Simulation summary

Compound  Space group  Case  Method  Remark  Average DOS within approximately ±0.2 eV of the Fermi level [states/eV per atom]
Al4 As1 N1 P2  Pmm2  -  r2SCAN  -  0.013
Ge3 Hf1 La2 Rh4  P$\bar{4}$m2  +1% biaxial strain in the (100) plane  r²SCAN-L  -  0.528
Ni1 P1 Rh1  P4/nmm  -  TM  -  0.130
Cd6SnSiNF  F-43m  -  HISS  doubtful  0.235